When a chlorine substitutional on selenium (site 1 of 4) in MoNbSe8W2 in Pmm2 (1 out of 16) is calculated with PBE+D3(BJ), the substitution energy is 0.3 eV.
We ran r2SCAN on an aluminum substitutional on gallium in CuAu-ordered GaSb0.5As0.5 (1 out of 16) and found that its substitution energy is -0.2 eV.
We ran r2SCAN on an antimony substitutional on sulfur in α-mercury(II) sulfide (1 out of 12) and found that its substitution energy is 1.3 eV.
When a zinc substitutional on silicon (next to 3 Ni and 6 Pd) in GeNi3Pd3Si2 in P3 (1 out of 6) is calculated with AM05 (remark: doubtful: it includes the strain energy of another functional's geometry), the substitution energy is 1.4 eV.
When a phosphorus substitutional on germanium in C3GeSi4 in P-43m (1 out of 4) is calculated with MACE-MPA-0 (machine-learned potential), the substitution energy is -1.1 eV.
When a scandium substitutional on tin in O6Pb2SnTi in P4mm (1 out of 4) is calculated with LDA (remark: doubtful: it includes the strain energy of another functional's geometry), the substitution energy is -4.1 eV.
When an oxygen substitutional on nitrogen in aluminium nitride (+0.75% biaxial strain in the (0001) plane, 1/18 doping) is calculated with PBEsol, the substitution energy is 0.2 eV.
When a nitrogen substitutional on sulfur (site 3 of 3) in ordered CdS0.75Se0.25 in P3m1 (1 out of 12) is calculated with MACE-MPA-0 (machine-learned potential), the substitution energy is 3.0 eV.
When Si substituting for Ge in GeC7 in P-43m (1 in 8) is calculated with PBE, the substitution energy is -2.2 eV.
When a zinc substitutional on aluminum in ordered In1.5Al0.5O3 in R3 (1 out of 4) is calculated with PBEsol (remark: doubtful: it includes the strain energy of another functional's geometry), the substitution energy is 5.8 eV.
When an arsenic substitutional on phosphorus (site 2 of 2) in ordered AlP0.5Sb0.5 in Ima2 (1 out of 8) is calculated with PBE, the substitution energy is 0.1 eV.
We ran PBE on As substituting for Se in Cd2Zn2SeTe3 in R3m (1 in 4) and found that its substitution energy is 1.7 eV.
We ran r2SCAN+SOC on a zinc substitutional on boron in AlBSb2 in R3m (1 out of 7) (remark: doubtful: it includes the strain energy of another functional's geometry) and found that its substitution energy is -1.8 eV.
We ran PET-OMat-S (machine-learned potential) on a selenium substitutional on arsenic (site 5 of 6) in AlAs3In2 in P3m1 (1 out of 24) and found that its substitution energy is -0.5 eV.
When a zirconium substitutional on hafnium in HfNTi in Cmmm (1 out of 8) is calculated with PET-OMat-S (machine-learned potential), the substitution energy is 0.1 eV.
We ran PBE on a cesium substitutional on rubidium in rock salt rubidium fluoride (1 out of 16) and found that its substitution energy is 0.1 eV.
When an oxygen substitutional on phosphorus in gallium monophosphide in P3m1 (1 out of 18) is calculated with LDA (remark: doubtful: it includes the strain energy of another functional's geometry), the substitution energy is -1.1 eV.
When an aluminum substitutional on zinc in Be4PdZn in F-43m (1 out of 4) is calculated with vdW-DF-C09 (remark: doubtful: it includes the strain energy of another functional's geometry), the substitution energy is -0.3 eV.
When a zinc substitutional on nickel (site 2 of 2) in Al6IrNi2Ru3 in P4mm (1 out of 4) is calculated with rSCAN (remark: doubtful: it includes the strain energy of another functional's geometry), the substitution energy is 1.2 eV.
When Pb substituting for In in InGaPSb in R3m (1 in 7) is calculated with PBE, the substitution energy is 0.8 eV.
We ran PBEsol on a zirconium substitutional on hafnium (next to 6 N) in C2Hf3N2Ta in R-3m (1 out of 12) (remark: doubtful: it includes the strain energy of another functional's geometry) and found that its substitution energy is 0.0 eV.
When In substituting for Mg in Mg8SiGe3 in Pm-3m (1 in 16) is calculated with SevenNet-0 (machine-learned potential), the substitution energy is 0.6 eV.
We ran r2SCAN on a lead substitutional on indium in rh-indium sesquioxide (1 out of 12) and found that its substitution energy is 2.5 eV.
When an antimony substitutional on phosphorus in ordered NbAs0.75P0.25 in Cm (1 out of 6) is calculated with PET-OMAD-S (machine-learned potential), the substitution energy is 2.2 eV.
We ran MACE-MPA-0 (machine-learned potential) on a selenium substitutional on nitrogen (site 1 of 4) in α-trisilicon tetranitride (1 out of 16) and found that its substitution energy is 4.7 eV.
We ran PBEsol on N substituting for O (site 2 of 2) in LiO in P-62m (1 in 18) and found that its substitution energy is 3.3 eV.
We ran PET-MAD-S 1.6 (machine-learned potential) on a calcium substitutional on yttrium (site 1 of 2) in HfO10Y4Zr in Amm2 (1 out of 8) and found that its substitution energy is 3.5 eV.
When a silicon substitutional on nitrogen in Al6C3N2 in R-3m (1 out of 6) is calculated with WC (remark: doubtful: it includes the strain energy of another functional's geometry), the substitution energy is 5.6 eV.
We ran revPBE on Ge substituting for Al (site 1 of 2) in rhombohedral Al4C3 in R-3m (1 in 16) (remark: doubtful: it includes the strain energy of another functional's geometry) and found that its substitution energy is 2.4 eV.
When an indium substitutional on aluminum (next to 1 Ag and 4 Al) in AgAl6AuLa2 in Cmm2 (1 out of 18) is calculated with PBEsol, the substitution energy is 0.2 eV.
When P substituting for Ge (next to 1 Ge and 3 Sn) in SnGe3 in P3m1 (1 in 27) is calculated with r2SCAN (remark: doubtful: it includes the strain energy of another functional's geometry), the substitution energy is 0.1 eV.
When an arsenic substitutional on germanium in B20 rhodium monogermanide in P213 (1 out of 16) is calculated with rev-vdW-DF2 (remark: doubtful: it includes the strain energy of another functional's geometry), the substitution energy is 0.6 eV.